Calculated properties

orthorhombic NbO10PTa2 (Pmm2, No. 25) was studied in PBEsol (remark: doubtful), where its electron band mass equals 0.83 m₀.

monoclinic Al6AsSb5 (Pm, No. 6) was studied in PBEsol, where its electron band mass equals 0.13 m₀.

monoclinic KNaO3Ti (C2/c, No. 15) was studied in PBE (remark: doubtful), where its electron band mass equals 3.62 m₀.

trigonal ordered Ge0.5Sn0.5O2 (P312, No. 149) was studied in LAK, where its electron band mass equals 0.44 m₀.

Within r2SCAN, tetragonal O7Pb3Zr2 (I4/mmm, No. 139) (at p = 3 GPa) is found to have an electron band mass of 0.43 m₀.

monoclinic AgBr4Sc (P2/m, No. 10) (uniaxially strained by -0.8% along [001]) was studied in vdW-DF-C09 (remark: doubtful), where its electron band mass equals 1.40 m₀.

tetragonal Cd3SSe2 (I-4m2, No. 119) was studied in PBEsol, where its electron band mass equals 0.07 m₀.

Within LDA, orthorhombic ordered BiSI0.5Cl0.5 (Pmn21, No. 31) is found to have an electron band mass of 0.39 m₀.